First-principles data

| formula | system | functional | bond distance of the new Si-As bond in the product state [Å] | bond distance of the new H-Ga bond in the product state [Å] |
|---|---|---|---|---|
| clean GaAs(001) β2(2×4) | reaction SiH4(g) → SiH3* + H* (dissociative adsorption; SiH3 goes to the As atom and H to the Ga atom) at a threefold atom at the trench's edge and the dimer atom that it bears (bare Ga and bare As), 2.55 nm² cell | r2SCAN+rVV10 | 2.34 | 1.55 |